formula; symmetry; system; method; result
EuSi2; #141; (112) surface, terminated by Si over Eu; DFT-r2SCAN; moment within spheres of topmost atoms (Eu) 6.77 μB
LiScGeS3; #11; -; DFT-HSE06; calculated layer band gap 2.33 eV
grossite CaAl4O7; -; (100) surface, terminated by O over Al, from the bulk band edges; DFT-r2SCAN; ionization potential 6.85 eV
TaO2; #14; (11-1) surface, terminated by O over O and Ta, from the bulk band edges; DFT-r2SCAN; ionization potential 3.87 eV